First-principles data

crystal	space group	case	method	remark	shortest interatomic distance d(Co–Fe) at the highest stress for pairs that were neighbours before straining [Å]	largest separation of initially neighbouring cobalt and iron atoms at the highest stress reached [Å]	shortest Co–Co bond length at peak stress among bonds present in the unstrained crystal [Å]	largest separation of initially neighboring cobalt atoms at the highest stress reached [Å]	shortest Fe–Fe bond length at peak stress among bonds present in the unstrained crystal [Å]	largest separation of initially neighboring iron atoms at the highest stress reached [Å]
equiatomic iron-cobalt	#221	pure shear stress on the (110) plane in the [001] direction	DFT-PBEsol	past the first instability in PBEsol	2.3	2.80	2.65	2.97	2.65	2.97